First-principles data

When LaCuSb (space group P63mc) (on the lattice of LaPtSb) is calculated with PBEsol, the phonon contribution to the c-axis resistivity at 300 K is 88.05 micro-ohm cm and the electron mean free path at 300 K is 1.807 nm.
When RhLaBN (space group P4/nmm) is calculated with r2SCAN, the phonon contribution to the c-axis resistivity at 300 K is 19.13 micro-ohm cm and the electron mean free path at 300 K is 13.50 nm.
When ordered Hf₀.₅Zr₀.₅B₂ (space group P6/mmm) is calculated with r2SCAN (remark: doubtful: two programs disagree under PBEsol), the phonon contribution to the c-axis resistivity at 300 K is 6.301 micro-ohm cm.
We ran r2SCAN on Cu₄Ni₂Y (space group I4/mmm) (with the lattice vectors of YNi₂Zn₄) and found that its phonon contribution to the c-axis resistivity at 300 K is 34.16 micro-ohm cm, its EPC constant λ is 0.241 and its electron mean free path at 300 K is 9.111 nm.
We ran PBEsol on Ni₂Lu₂GeSi (space group P6̄m2) (with the lattice vectors of La₂Ni₂GeSi) (remark: doubtful) and found that its phonon contribution to the c-axis resistivity at 300 K is 129.5 micro-ohm cm.
When ordered Ti₁.₅Hf₀.₅In (space group P4/mmm) is calculated with r2SCAN (remark: doubtful), the phonon contribution to the c-axis resistivity at 300 K is 64.39 micro-ohm cm.
We ran r2SCAN on Zn₃ZrTi₂ (space group P4/mmm) (with the lattice vectors of Ti₂NbZn₃) and found that its phonon contribution to the c-axis resistivity at 300 K is 36.43 micro-ohm cm, its EPC constant λ is 0.475 and its electron mean free path at 300 K is 4.877 nm.
When V3WSi2C2 (space group P3m1) is calculated with PBEsol (remark: doubtful), the phonon contribution to the c-axis resistivity at 300 K is 57.75 micro-ohm cm.
When Mo₂CaBaN₂ (space group P4̄m2) is calculated with r2SCAN (remark: doubtful), the phonon contribution to the c-axis resistivity at 300 K is 63.40 micro-ohm cm.
We ran r2SCAN on T′-CuLa₂O₄ (space group I4/mmm) (under biaxial strain of +1% in the (001) plane) (remark: doubtful) and found that its phonon contribution to the c-axis resistivity at 300 K is 69650 micro-ohm cm.
We ran r2SCAN on HfZrSnC (space group P-3m1) and found that its phonon contribution to the c-axis resistivity at 300 K is 32.26 micro-ohm cm.
When VW₄NbC₆ (space group P6̄m2) is calculated with r2SCAN (remark: doubtful), the phonon contribution to the c-axis resistivity at 300 K is 181.7 micro-ohm cm and the EPC constant λ is 0.481.
When Ti₂Hf (space group P6̄m2) is calculated with r2SCAN (remark: doubtful: two programs disagree under PBEsol), the phonon contribution to the c-axis resistivity at 300 K is 59.48 micro-ohm cm.
When AuRu₂Sc₃ (space group P4/mmm) is calculated with r2SCAN, the phonon contribution to the c-axis resistivity at 300 K is 8.440 micro-ohm cm, the EPC constant λ is 0.175 and the electron mean free path at 300 K is 18.34 nm.
We ran PBEsol on YSc3C2Te2 (space group P3m1) (remark: doubtful) and found that its phonon contribution to the c-axis resistivity at 300 K is 341.0 micro-ohm cm.
We ran r2SCAN on ScZrSnC (space group P-3m1) and found that its phonon contribution to the c-axis resistivity at 300 K is 148.3 micro-ohm cm.